Simulation summary

ωB97M-V//r2SCAN+rVV10 with a CCSD(T) cluster correction gives the etch step (*O)2Si(OH)2 + HF(g) + NH3(g) → (*O)SiF(OH)2 + *OH + NH3(g) (HF breaking the Si-O back bond, with NH3 as the proton's relay) on hydroxylated α-quartz SiO<sub>2</sub>(0001) with 9.7 geminal silanols per nm² (A = 1.44 nm² per surface cell) (remark: not checked against measurements; a proton is already shared or passed in the adsorbed state) a co-adsorption energy of both molecules before reaction (negative if bound) of -1.07 eV.